Calculated properties

r2SCAN+SOC predicts that monoclinic Au<sub>2</sub>Y<sub>2</sub>SiGe (Cm) (remark: doubtful: it includes the strain energy of another functional's geometry) has an energy of mixing from YAuSi and YAuGe in the P63mc structure of 4.879 meV/atom.